Simulation summary

With PBEsol on HSE06 geometries, we obtain for a Si dangling bond (backed by three Si, a centre of the Pb family) (charge -1; 0.4 Å into the Si from the interface; nearest its centre are Si at 0.0 Å, Si at 2.4 Å and Si at 2.4 Å) in a stack of SiO2/Si(111) interface (remark: atoms' shifts narrowly missed their lab check; one small model of the interface) an initial-state contribution to the defect-induced Si 2p binding-energy shift of an atom 0.0 Å from the defect's center of -1.07 eV, a mean initial-state Si 2p core-level shift (CLS) in binding energy due to the defect for 3 atoms at 2.4 Å from its centre of -0.50 eV, an initial-state contribution to the defect-induced O 1s binding-energy shift of an atom 3.6 Å from the defect's center of -0.41 eV, a mean initial-state O 1s core-level shift (CLS) in binding energy due to the defect for 2 atoms at 3.7 Å from its centre of -0.38 eV, a mean initial-state Si 2p core-level shift (CLS) in binding energy due to the defect for 2 atoms at 3.7 Å from its centre of -0.41 eV and a mean initial-state Si 2p core-level shift (CLS) in binding energy due to the defect for 2 atoms at 3.8 Å from its centre of -0.39 eV.